{"formula": "reaction TiI4* + SiI3* → TiI3* + SiI4* on Si-terminated C49-TiSi2(021) (axes a < c < b)", "xc": "rev-vdW-DF2", "remark": "close to its periodic image, so may depend on the cell's size; further bonds break past the saddle", "titanium-iodine distance in the activated complex (bond being broken) [angstrom]": 3.04, "I-Si bond length in the transition state (forming bond) [angstrom]": 3.75, "absolute value of the transition-state imaginary frequency, frozen slab [cm-1]": 14, "Q_ads^TS (Bader, net) [e]": -0.73, "zero-point energy correction to the forward activation energy [eV]": 0.00}